Computed values

| compound | system | functional | remark | result |
|---|---|---|---|---|
| amorphous SiO₂ with 4.1×10¹⁴ OH/cm² | bis(ethylcyclopentadienyl)ruthenium adsorbed on a full inhibitor layer of (dimethylamino)dimethyl(octyl)silane (bound by SiMe2(nOct)(NMe2) + H* → SiC10H23* + C2H7N; 2.8 per nm²), less one molecule per cell,, 1.45 nm² surface unit cell, gas-phase pressure of 10 Pa | transition-state theory on HSE06-D3(BJ)//r2SCAN+rVV10 | not checked against measurements; a better pose may have been missed; one patch of a glass that a learned potential made; the reference layer relaxed to a lower form; the slab has a lower form; with estimated vibrations | lg θeq for molecular adsorption at 250 °C, with no reactions considered -6.6 |
| clean (110) facet of W | reaction LaCp3 → C15H14La* + H* (by C-H scission; LaCp3 = tris(cyclopentadienyl)lanthanum) at a full inhibitor layer of butanethiol (bound by BuSH → C4H9S* + ½ H2; 6.1 per nm²), 1.48 nm² surface unit cell, gas-phase pressure of 10 Pa | transition-state theory on rev-vdW-DF2//r2SCAN+rVV10 | not checked against measurements; from a constrained structure, not a true saddle; the final products' energy is unknown; the inhibitors move aside, over an unknown barrier; with estimated vibrations | log10(r_net / s⁻¹) per site at 150 °C, competing reactions neglected -85.2; log10(r_net / s⁻¹) per site at 250 °C, competing reactions neglected -69.4; log10(r_net / s⁻¹) per site at 350 °C, competing reactions neglected -58.7 |
| unpassivated a-HfO₂ slab without adsorbates | reaction Ru(EtCp)2 → Ru(EtCp)* + EtCp* (Ru(EtCp)2 = bis(ethylcyclopentadienyl)ruthenium), 1.19 nm² supercell | ωB97M-V//r2SCAN+rVV10 | not checked against measurements; one patch of a glass that a learned potential made | annealed-surface reaction energy, separated reactants to adsorbed products -0.82 eV |
| clean (110)-oriented NiAl surface | reaction HfCl4 → HfCl3* + Cl* at a full inhibitor layer of butanethiol (bound by BuSH → C4H9S* + ½ H2; 6.5 per nm²), less one molecule per cell,, 0.92 nm² surface unit cell, gas-phase pressure of 10 Pa | transition-state theory on optB88-vdW//r2SCAN+rVV10 | not checked against measurements; the product can fall back, so it assumes a further step that takes 1 s; the reference layer relaxed to a lower form; with estimated vibrations | log10(r_net / s⁻¹) per site at 150 °C, competing reactions neglected -15.0; log10(r_net / s⁻¹) per site at 250 °C, competing reactions neglected -12.6; log10(r_net / s⁻¹) per site at 350 °C, competing reactions neglected -12.5 |
| clean (110) facet of Mo | reaction MoOF4 → MoOF3* + F* at a full inhibitor layer of acetic acid (bound by AcOH → C2H3O* + O* + ½ H2; 3.9 per nm²), 1.54 nm² supercell | r2SCAN+rVV10 | not checked against measurements | adsorbed-product state energy with respect to the isolated reactants -1.86 eV |
| SiC (4H polytype, (0001) surface, one H bound to each top Si) | reaction Si-H* + Hf(MeCp)2Me(OMe) → Si-OMe* + HfH(MeCp)2Me (Hf(MeCp)2Me(OMe) = methoxo(methyl)bis(methylcyclopentadienyl)hafnium), 0.98 nm² supercell | r2SCAN+rVV10 | not checked against measurements; on the hexagonally stacked one of this polytype's two terraces | adsorbed-product state energy with respect to the isolated reactants -0.15 eV; ΔEr for non-interacting reactants going to non-interacting products 0.49 eV; ΔE_des (gaseous product) 0.64 eV |
| clean (100)-oriented TiN surface | reaction C2H3O2* → C2H3O* + O* at a full inhibitor layer of acetic acid (bound by AcOH → C2H3O2* + ½ H2; 5.6 per nm²), 1.78 nm² supercell | transition-state theory on r2SCAN+rVV10 | this method missed its lab check on layers' densities and losses; faster ways of decomposing weren't searched; the product can fall back, so it assumes a further step that takes 1 s; the products may lie far above their lowest places; with estimated vibrations | log10(r_net / s⁻¹) per site at 150 °C, competing reactions neglected -22.6; log10(r_net / s⁻¹) per site at 250 °C, competing reactions neglected -18.3; log10(r_net / s⁻¹) per site at 350 °C, competing reactions neglected -15.4; log10(r_net / s⁻¹) per site at 450 °C, competing reactions neglected -13.3 |
| bare CoSi₂(111) slab with a Si-Co-Si top trilayer | reaction HfCl4 → HfCl3* + Cl* at a full inhibitor layer of (dimethylamino)trimethylsilane (bound by SiMe3(NMe2) → SiC5H14N* + H*; 2.7 per nm²), 1.10 nm² supercell | r2SCAN+rVV10 | not checked against measurements; a surface atom is drawn up, over an unknown barrier; the top may be a constrained point on the way into the layer | saddle-point energy relative to the isolated reactants 1.10 eV; ΔETS, inhibited minus uninhibited surface, each at its best site 2.19 eV |
| dimerized Si(100)-(2×1) slab bearing one NH₂ per dimer along one side of the row and one H per dimer along the other | reaction N-H* + MoO2Cl2 → N-MoOCl2(OH)* at a full inhibitor layer of butanethiol (bound by BuSH + NH2* → C4H9S* + NH3; 3.4 per nm²), less one molecule per cell,, 1.18 nm² supercell | HSE06-D3(BJ)//r2SCAN+rVV10 | not checked against measurements | saddle-point energy relative to the isolated reactants 0.57 eV; activation energy Ea referenced to the adsorbed state 1.90 eV; ΔETS, inhibited minus uninhibited surface, each at its best site 1.33 eV; adsorbed-product state energy with respect to the isolated reactants -0.63 eV |
| amorphous Al₂O₃ with 7.2×10¹⁴ OH/cm² | reaction SiMe2(NMe2)2 → SiMe2(NMe2)* + NMe2* (with one of the surface's OH pulled off it and onto the Si in the product's settled form, so that the unit has no bond to the surface; SiMe2(NMe2)2 = bis(dimethylamino)dimethylsilane), 1.11 nm² surface unit cell, gas-phase pressure of 10 Pa | transition-state theory on r2SCAN+rVV10 | this method missed its lab check on sticking probabilities; one patch of a glass that a learned potential made; other bonds change too; the saddle covers only part of the step; the slab has a lower form; with estimated vibrations | log10 of the frequency factor for reaction of the adsorbed molecule in s⁻¹ at 250 °C 11.7; log10 of the rate constant from the adsorbed state in s⁻¹ at 250 °C -4.0 |
| clean (111) facet of Cu | reaction Ru(dmpd)2 → C14H21Ru* + H* (by C-H scission; Ru(dmpd)2 = bis(2,4-dimethylpentadienyl)ruthenium) at a full inhibitor layer of butanethiol (bound by BuSH → C4H9S* + ½ H2; 6.1 per nm²), 1.48 nm² surface unit cell, gas-phase pressure of 10 Pa | transition-state theory on r2SCAN+rVV10 | not checked against measurements; a surface atom is drawn up, over an unknown barrier; from a constrained structure, not a true saddle; the final products' energy is unknown; with estimated vibrations | log10(r_net / s⁻¹) per site at 150 °C, competing reactions neglected -57.6; log10(r_net / s⁻¹) per site at 250 °C, competing reactions neglected -46.7; log10(r_net / s⁻¹) per site at 350 °C, competing reactions neglected -39.3 |
| clean (111) facet of Pt | reaction C4H9S* → C4H9* + S* at a full inhibitor layer of butanethiol (bound by BuSH → C4H9S* + ½ H2; 5.4 per nm²), 1.67 nm² supercell | transition-state theory on optB88-vdW//r2SCAN+rVV10 | r2SCAN+rVV10 missed its lab check on layers' densities and losses; the reference surface relaxed to a lower form; with estimated vibrations | Arrhenius Ea,fwd at 250 °C 0.74 eV; log10 of the forward rate constant in s⁻¹ at 250 °C 5.8; log₁₀ of the forward reaction rate per surface site (s⁻¹) at 250 °C, back reaction ignored 5.8 |
| amorphous WO3 with 4.1 OH per nm² (a model of tungsten's native oxide), carrying the product of O-H* + Ru(dmpd)2 → O-Ru(dmpd)* + Hdmpd | reaction Ru(dmpd)* + H2 → RuH(dmpd)* + H* (with that H on an atom that held the fragment), 1.46 nm² supercell | optB88-vdW//r2SCAN+rVV10 | not checked against measurements; one patch of a glass that a learned potential made; the path was followed in a higher electronic state; the precursor's own reaction is doubtful | annealed-surface reaction energy, separated reactants to adsorbed products 0.57 eV |
| bare Ru(0001) | tricarbonyl(trimethylenemethane)ruthenium adsorbed on a full inhibitor layer of 1,2-ethanedithiol (bound by ethanedithiol → C2H5S2* + ½ H2; 3.2 per nm²), 1.57 nm² cell | r2SCAN+rVV10 | not checked against measurements | molecular E_ads, negative for exothermic adsorption -0.48 eV |
| bare RuO2(110) | reaction Hf(NMe2)4 → Hf(NMe2)3* + NMe2* (Hf(NMe2)4 = tetrakis(dimethylamido)hafnium), 1.18 nm² cell | rev-vdW-DF2//r2SCAN+rVV10 | not checked against measurements; its electronic state is in doubt; r2SCAN+rVV10's magnetism here may be an artefact | annealed-surface reaction energy, separated reactants to adsorbed products -5.83 eV |
| AlN(0001), with NH2 on three in four of the top Al atoms and NH3 on the rest, carrying the product of N-H* + Ru(dmpd)2 → N-Ru(dmpd)* + Hdmpd | reaction Ru(dmpd)* + H2 → RuH* + Hdmpd, 1.00 nm² surface unit cell, gas-phase pressure of 10 Pa | transition-state theory on rev-vdW-DF2//r2SCAN+rVV10 | not checked against measurements; the polar slab has an unscreened field; the precursor's own reaction is doubtful; the reference surface relaxed to a lower form; the saddle may be that of another motion | Arrhenius activation energy of the surface reaction starting from the adsorbed state at 250 °C 1.44 eV; log10 of the rate constant from the adsorbed state in s⁻¹ at 250 °C -1.4; log10(k_rev/s⁻¹) at 250 °C 7.5; log₁₀ of the forward reaction rate per surface site (s⁻¹) at 250 °C, back reaction ignored -8.0 |
| amorphous MoO3 with 4.1 OH per nm² (a model of molybdenum's native oxide), carrying the product of O-H* + Ru(tmm)(CO)3 → O-Ru(CO)3(tmm·H)* | reaction Ru(CO)3(tmm·H)* + H2 → RuH(CO)3(tmm·H)* + H* (with that H on an atom that held the fragment), 1.46 nm² surface unit cell, gas-phase pressure of 10 Pa | transition-state theory on optB88-vdW//r2SCAN+rVV10 | not checked against measurements; a lower path may exist; one patch of a glass that a learned potential made; the path was followed in a higher electronic state; with estimated vibrations | log10 of the rate constant from the adsorbed state in s⁻¹ at 250 °C -7.9 |
| bare W-terminated (0001) WC | reaction Ru(tmm)(CO)3 → Ru(tmm)(CO)2* + CO* (Ru(tmm)(CO)3 = tricarbonyl(trimethylenemethane)ruthenium), 0.88 nm² supercell | r2SCAN+rVV10 | - | Bader charge on the reacting W atom in the transition state 1.09 e; Bader charge on the reacting Ru atom in the transition state 0.32 e; Bader charge on the reacting C atom in the transition state 0.43 e |
| bare C54-TiSi2(001) | reaction Ru(C6H6)(chd) → Ru(C6H6)* + chd* (Ru(C6H6)(chd) = (benzene)(1,3-cyclohexadiene)ruthenium), 1.57 nm² cell | r2SCAN+rVV10 | this method missed its lab check on barriers; from a constrained structure, not a true saddle; the adsorbed molecule has a nearly broken bond; the slab has a lower form | activation energy Ea referenced to the adsorbed state 0.96 eV |
| hydroxylated monoclinic ZrO2(-111), with 4.5 bridging OH per nm² | reaction Ru(cymene)(chd) → Ru(cymene)* + chd (Ru(cymene)(chd) = (1,3-cyclohexadiene)(p-cymene)ruthenium), 1.33 nm² cell, gas at 10 Pa | transition-state theory on optB88-vdW//r2SCAN+rVV10 | not checked against measurements; other bonds change too | Arrhenius activation energy for desorption of the gaseous product at 250 °C 0.65 eV; log10 k_des (k_des in s⁻¹) for the gaseous product at 250 °C 10.0 |
| clean (111) facet of Rh | MoO2Cl2 adsorbed on a full inhibitor layer of aniline (bound by aniline → C6H6N* + ½ H2; 3.0 per nm²), less one molecule per cell,, 0.99 nm² supercell | transition-state theory on optB88-vdW//r2SCAN+rVV10 | not checked against measurements; its electronic state is in doubt; r2SCAN+rVV10's magnetism here may be an artefact; with estimated vibrations | activation energy of non-dissociative desorption at 400 °C (Arrhenius) 2.21 eV; log10 of the rate coefficient for molecular desorption in s⁻¹ at 250 °C -4.2; log10 of the rate coefficient for molecular desorption in s⁻¹ at 400 °C 0.5; log10 of the rate coefficient for molecular desorption in s⁻¹ at 550 °C 3.5 |
| a-Si₂N₂O with NH₂, OH and NH surface densities of 1.7, 3.4 and 3.4 nm⁻² | reaction N-H* + RuCp2 → N-Ru(C5H5)* + CpH (RuCp2 = bis(cyclopentadienyl)ruthenium), 1.18 nm² supercell | optB88-vdW//r2SCAN+rVV10 | not checked against measurements; its edge-sharing tetrahedra may be unusually reactive; one patch of a glass that a learned potential made; the slab has a lower form | adsorbed-product state energy with respect to the isolated reactants 0.66 eV; ΔEr for non-interacting reactants going to non-interacting products 2.36 eV; ΔE_des (gaseous product) 1.71 eV |
| amorphous Si3N4 with 4.3 NH2 and 4.3 NH per nm² | reaction [C6H5O]* + HfCl4 → Cl* + [C6H5O]HfCl3 at a full inhibitor layer of phenol (bound by phenol → C6H5O* + H*; 1.7 per nm²), 1.16 nm² cell, gas at 10 Pa | transition-state theory on rev-vdW-DF2//r2SCAN+rVV10 | not checked against measurements; its edge-sharing tetrahedra may be unusually reactive; one patch of a glass that a learned potential made; the slab has a lower form; with estimated vibrations | log10 of the rate constant from the adsorbed state in s⁻¹ at 250 °C -6.0 |
| wurtzite CoO(0001) with 5.7 bridging OH per nm² (a model of cobalt's native oxide) | HfCl4 adsorbed on a full inhibitor layer of 3-hexyne (bound by hexyne + H* → C6H11*; 2.8 per nm²), less one molecule per cell,, 1.40 nm² cell | transition-state theory on r2SCAN+rVV10 | not checked against measurements; with estimated vibrations | activation energy of non-dissociative desorption at 250 °C (Arrhenius) 3.02 eV; log10 A (s⁻¹), molecular desorption, 250 °C 17.9; log10 of the rate coefficient for molecular desorption in s⁻¹ at 150 °C -18.0; log10 of the rate coefficient for molecular desorption in s⁻¹ at 250 °C -11.1; log10 of the rate coefficient for molecular desorption in s⁻¹ at 350 °C -6.5 |